HgPb₂Sn [Cm] (at 3 GPa) was studied in PBEsol, where its density of states at the Fermi level equals 0.475 states/eV per atom and its average band velocity magnitude at EF equals 10.80 10⁵ m/s.

Within optB88-vdW, 1T-PtSe₂ (remark: doubtful: it relaxed to a cell whose proportions differ from the given one's by over 8%) is found to have a density of states at the Fermi level of 0.170 states/eV per atom and an average band velocity magnitude at EF of 3.161 10⁵ m/s.

Within PBE, MoSb₂W [P3̄m1] (remark: doubtful) is found to have a density of states at the Fermi level of 0.528 states/eV per atom and an average band velocity magnitude at EF of 3.757 10⁵ m/s.

Within PBEsol, TlBPAs [R3m] is found to have a density of states at the Fermi level of 0.162 states/eV per atom and an average band velocity magnitude at EF of 5.914 10⁵ m/s.

W [Fm-3m] was studied in rSCAN, where its density of states at the Fermi level equals 1.326 states/eV per atom.

Al₄Ni₃Pt [P4/mmm] (+2.4% biaxial strain in the (001) plane, other dimensions held) was studied in PBEsol, where its density of states at the Fermi level equals 0.426 states/eV per atom.

GeMoSi [I4mm] was studied in vdW-DF-cx, where its density of states at the Fermi level equals 0.116 states/eV per atom.

MoW [Cmmm] (+2% biaxial strain in the (100) plane) was studied in PBEsol, where its density of states at the Fermi level equals 0.521 states/eV per atom, its average band velocity magnitude at EF equals 7.766 10⁵ m/s, its elastic strain energy equals 21.46 meV atom⁻¹ and its mean in-plane normal stress in the tension-positive convention equals 11.04 GPa.